Computed values

r²SCAN ΔSCF gives Se on Ge's site in diamond-cubic Ge in Fd-3m (at the measured lattice, charge 0, atom: Ge with 3 Ge at 2.44 Å and 1 Se at 2.58 Å, 2.6 Å from the defect) (remark: such values missed their lab check; one k-point can split like atoms by about 0.3 eV) an initial-state part of the Ge 2p shift (relative to the perfect crystal) of 0.46 eV.